Task: estimate the transition-state theory on optB88-vdW//r²SCAN+rVV10 result for the reaction [C4H9S]* + WF6 → F* + [C4H9S]WF5* at a full inhibitor layer of butanethiol (bound by BuSH → C4H9S* + ½ H2; 6.1 per nm²) on bare W(110) surface (lateral cell area 1.48 nm², under 10 Pa of gas) (remark: not checked against measurements; a higher saddle may lie on the way; an inhibitor lifts off the surface, over an unknown barrier; from a constrained structure, not a true saddle; includes a rearrangement of the surface; the adsorbed precursor is ionized, so this holds only at about one per cell; the top may be a constrained point on the way into the layer; with estimated vibrations).
Answer: Arrhenius activation energy of the reaction from the adsorbed state (400 °C) 1.84 eV, log10 of the rate constant of the reaction from the adsorbed state in s⁻¹ (400 °C) -2.8 and log10 of the forward rate per site in s⁻¹, ignoring the reverse reaction (400 °C) -8.3

Task: estimate the transition-state theory on r²SCAN+rVV10 result for the reaction Mo(cht)(CO)3 → Mo(cht)(CO)2* + CO (Mo(cht)(CO)3 = tricarbonyl(cycloheptatriene)molybdenum) on a-HfO2 (6.7 OH/nm²) (lateral cell area 1.19 nm², under 10 Pa of gas) (remark: this method missed its lab check on sticking probabilities; one patch of a glass that a learned potential made; the saddle may be that of another motion).
Answer: Arrhenius activation energy of the reaction from the adsorbed state (250 °C) 1.60 eV, log10 of the prefactor of the reaction from the adsorbed state in s⁻¹ (250 °C) 12.0, log10 of the rate constant of the reaction from the adsorbed state in s⁻¹ (250 °C) -3.4, log10 of the reverse rate constant in s⁻¹ (250 °C) 6.6 and log10 of the reaction probability per collision (250 °C) -11.1

Task: estimate the transition-state theory on optB88-vdW//r²SCAN+rVV10 result for the reaction Hf(MeCp)2Me2 → C14H19Hf* + H* (by C-H scission, on the surface's metal atoms; Hf(MeCp)2Me2 = dimethylbis(methylcyclopentadienyl)hafnium) on clean TiN(100) surface (lateral cell area 1.78 nm², under 10 Pa of gas) (remark: r2SCAN+rVV10 missed its lab check on sticking probabilities).
Answer: Arrhenius activation energy of the reaction from the adsorbed state (250 °C) 1.36 eV, log10 of the rate constant of the reaction from the adsorbed state in s⁻¹ (250 °C) -0.8 and log10 of the reaction probability per collision (250 °C) -8.2

Q: What does transition-state theory on ωB97M-V//r²SCAN+rVV10 give for the reaction [C8H18O3P]* + Mo(CO)6 → [C8H18O3P]Mo(CO)5* + CO at a full inhibitor layer of octylphosphonic acid (bound by OctPO3H2 + OH* → PC8H18O3* + H2O; 4.1 per nm²), less one molecule per cell, on amorphous SiO2 with 4.1 OH per nm² (1.45 nm² cell, gas at 10 Pa) (remark: not checked against measurements; an unconfirmed saddle; one patch of a glass that a learned potential made; the reference layer relaxed to a lower form; the slab has a lower form; with estimated vibrations)?
A: The Arrhenius activation energy of the reaction from the adsorbed state (250 °C) is 1.96 eV, the log10 of the rate constant of the reaction from the adsorbed state in s⁻¹ (250 °C) is -6.7, the log10 of the reverse rate constant in s⁻¹ (250 °C) is 8.4 and the log10 of the reaction probability per collision (250 °C) is -19.1.

Task: estimate the transition-state theory on rev-vdW-DF2//r²SCAN+rVV10 result for the reaction [C5H6O2]H* + Ru(acac)2(CO)2 → [C5H6O2]Ru(acac)(CO)2* + Hacac (Ru(acac)2(CO)2 = bis(acetylacetonato)dicarbonylruthenium) at a full inhibitor layer of acetylacetone (enol) (bound by Hacac → C5H7O2* + ½ H2; 2.5 per nm²) on bare Ru(0001) (1.57 nm² cell, gas at 10 Pa) (remark: not checked against measurements; an unconfirmed saddle; with estimated vibrations).
Answer: Arrhenius activation energy of the reaction from the adsorbed state (250 °C) 2.34 eV, log10 of the rate constant of the reaction from the adsorbed state in s⁻¹ (250 °C) -9.5, log10 of the reverse rate constant in s⁻¹ (250 °C) 6.3 and log10 of the reaction probability per collision (250 °C) -22.6